According to r²SCAN+rVV10, the (001) surface of TiSi2O6 (C2) has a VBM depth below vacuum of 8.46 eV.
According to r2SCAN, a (010)-oriented GdNiO₃ surface (Pnma, orthorhombic) has an E_surf of 1.83 J/m².
According to r2SCAN, Ba₅Ga₅Sn (P6̄m2, hexagonal) has an average volume per atom of 31.1 Å^3/atom.
According to r2SCAN, K2MgF4 (I4/mmm) has an average volume per atom of 14.7 Å^3/atom.
According to r2SCAN, a (311)-oriented Ti₃VMo surface (C2/m, monoclinic) has a workfunction of 4.37 eV.
At the the study of a defect (r²SCAN, against HSE06's band edges) level, interstitial argon in AgGeSiP₃ (Cm, monoclinic) shows an E_f(defect) at E_F = (E_V + E_C)/2 for the most favorable chemical potentials of 4.51 eV and a formation energy of the interstitial with the Fermi level at midgap, referenced to the pure element of 4.51 eV.
According to r²SCAN+rVV10, Ag₂SiF₆ (C2/m, monoclinic) has a theoretical density of 5.36 g/cm^3, a signed distance to the hull of all other phases (positive above) of 6 meV/atom and an atomization energy per atom of 4.32 eV per atom.
According to r2SCAN, ScCo4Zn8 (I4/mmm) has a modulus of elasticity in shear of 40 GPa and a Young's modulus of 108 GPa.
At the r2SCAN level, Pt2Mo-type MoNi2 (Immm) shows a theoretical density of 9.83 g/cm^3, a signed distance to the hull of all other phases (positive above) of 6 meV/atom, an atomization energy per atom of 5.02 eV per atom and an electronic density of states at the Fermi level N(E_F) of 0.69 per eV per atom.
According to r²SCAN+rVV10, a (021)-oriented HfGaGe surface (Cmcm, orthorhombic) has an E_surf of 1.63 J/m².
According to r²SCAN+rVV10, Pb₂SeBr₂ (P3̄m1, trigonal) has an average volume per atom of 32.6 Å^3/atom.
Experiment gives SnSb2Te4 (R-3m) a density of 6.493 g/cm³ (trigonal, calculated from lattice parameters). According to r²SCAN+rVV10, SnSb2Te4 (R-3m) has a theoretical density of 6.29 g/cm^3, a signed distance to the hull of all other phases (positive above) of 3 meV/atom and an atomization energy per atom of 2.90 eV per atom.
At the r2SCAN level, Sc2Ni2Sn (P4/mbm) shows a particle elongation (Gibbs–Wulff construction) of 1, a Wulff shape flatness of 1.122, an area fraction of the dominant facet family in the Wulff shape of 35 %, a surface energy weighted by Wulff facet area fractions of 1.44 J/m², a formation energy at a particle size of 5 nm of -0.406 eV per atom and an equilibrium crystal shape (ECS) sphericity Ψ of 0.96.
According to r2SCAN, a (103)-oriented AuBe₈Ge₇As₁₆ surface (I4̄, tetragonal) has an E_surf of 0.91 J/m².
At the HSE06 level, BaSrMgWO₆ (F4̄3m, cubic) shows a calculated energy gap of 4.41 eV.
At the r²SCAN+rVV10 level, Tl₂GeTeO₆ (R3, rhombohedral) shows an average volume per atom of 16.4 Å^3/atom.